DFT results

DFT-PBEsol gives HfMoCO (P3m1) a bulk modulus of 265 GPa.

PET-OMAD-S (machine-learned potential) predicts that ScAl3N4 (Pm-3m) has a bulk modulus of 249 GPa.